Computed values

- the reaction Ru(PhEt)(chd)(g) + 28 H2O(g) → Ru(s) + 14 CO2(g) + 37 H2(g), PhEt: ethylbenzene, chd: 1,3-cyclohexadiene: RPBE//rev-vdW-DF2 (remark: this method missed its lab check, putting depositions too far uphill) ΔE_rxn (electronic) 11.40 eV, ΔG at 200 °C with each gas at 1 bar -6.45 eV, ΔG at 300 °C with each gas at 1 bar -8.80 eV, ΔG at 400 °C with each gas at 1 bar -11.26 eV
- overall reaction Mo(C6H6)2(g) + 6 NH3(g) → Mo(s) + 6 HCN(g) + 6 CH4(g): rev-vdW-DF2 (remark: this method missed its lab check, putting depositions too far uphill) ΔE_rxn (electronic) 5.07 eV, ΔG at 200 °C with each gas at 1 bar 0.37 eV, ΔG at 300 °C with each gas at 1 bar -0.47 eV, ΔG at 400 °C with each gas at 1 bar -1.29 eV
- the reaction NiCp2(g) + 5/16 (CH3)3CNH2(g) → Ni(s) + 35/16 CpH(g) + 5/16 HCN(g): optB88-vdW//rev-vdW-DF2 (remark: this method missed its lab check, putting depositions too far uphill) ΔE_rxn (electronic) 0.36 eV, ΔG at 200 °C with each gas at 1 bar -0.62 eV, ΔG at 300 °C with each gas at 1 bar -0.80 eV, ΔG at 400 °C with each gas at 1 bar -0.98 eV
- the reaction MoF5(g) + 17/4 SiH4(g) → MoSi2(s) + 1/4 SiF4(g) + 2 SiF2(g) + 17/2 H2(g): r2SCAN+rVV10//rev-vdW-DF2 (remark: this method missed its lab check, putting depositions too far uphill) ΔE_rxn (electronic) -4.09 eV, ΔG at 200 °C with each gas at 1 bar -7.24 eV, ΔG at 300 °C with each gas at 1 bar -7.83 eV, ΔG at 400 °C with each gas at 1 bar -8.44 eV
- reaction WOCl4(g) + CH3OH(g) → W(s) + CO(g) + 1/2 O2(g) + 4 HCl(g): RPBE//rev-vdW-DF2 (remark: this method missed its lab check, putting depositions too far uphill) ΔE_rxn (electronic) 5.01 eV, ΔG at 200 °C with each gas at 1 bar 2.30 eV, ΔG at 300 °C with each gas at 1 bar 1.83 eV, ΔG at 400 °C with each gas at 1 bar 1.36 eV
- reaction 1/3 Al(CH3)3(g) + 1/3 [CuCl]3(g) → Cu(s) + 1/3 AlCl3(g) + CH3(g): optB88-vdW//rev-vdW-DF2 (remark: this method missed its lab check, putting depositions too far uphill) ΔE_rxn (electronic) 0.54 eV, ΔG at 200 °C with each gas at 1 bar 0.09 eV, ΔG at 300 °C with each gas at 1 bar 0.01 eV, ΔG at 400 °C with each gas at 1 bar -0.07 eV
- reaction Ni(EtCp)2(g) + 1/2 [Al(N(CH3)2)3]2(g) → NiAl(s) + 2 cyclo[C(CHCH3)CHCHCHCH](g) + 3/2 HN(CH3)2(g) + 3/2 CH3NCH2(g) + H2(g): RPBE//rev-vdW-DF2 (remark: this method missed its lab check, putting depositions too far uphill) ΔE_rxn (electronic) 2.02 eV, ΔG at 200 °C with each gas at 1 bar -1.89 eV, ΔG at 300 °C with each gas at 1 bar -2.61 eV, ΔG at 400 °C with each gas at 1 bar -3.32 eV
- reaction PtF6(g) + 6 CH3CH2I(g) + 3 H2(g) → Pt(s) + 6 C2H4(g) + 6 HF(g) + 6 HI(g): r2SCAN+rVV10//rev-vdW-DF2 (remark: this method missed its lab check, putting depositions too far uphill) ΔE_rxn (electronic) -1.39 eV, ΔG at 200 °C with each gas at 1 bar -7.48 eV, ΔG at 300 °C with each gas at 1 bar -8.62 eV, ΔG at 400 °C with each gas at 1 bar -9.75 eV
- reaction Ir(EtCp)(chd)(g) → Ir(s) + cyclo[C(CHCH3)CHCHCHCH](g) + C6H6(g) + 3/2 H2(g), chd: 1,3-cyclohexadiene: r2SCAN+rVV10//rev-vdW-DF2 (remark: this method missed its lab check, putting depositions too far uphill) ΔE_rxn (electronic) 0.72 eV, ΔG at 200 °C with each gas at 1 bar -1.44 eV, ΔG at 300 °C with each gas at 1 bar -1.81 eV, ΔG at 400 °C with each gas at 1 bar -2.19 eV
- reaction Ti(C6H6)2(g) + 2 SiH2I2(g) → TiSi2(s) + C6H6(g) + 3 C2H2(g) + 2 H2(g) + 4 I(g): RPBE//rev-vdW-DF2 (remark: this method missed its lab check, putting depositions too far uphill) ΔE_rxn (electronic) 11.19 eV, ΔG at 200 °C with each gas at 1 bar 6.69 eV, ΔG at 300 °C with each gas at 1 bar 5.81 eV, ΔG at 400 °C with each gas at 1 bar 4.92 eV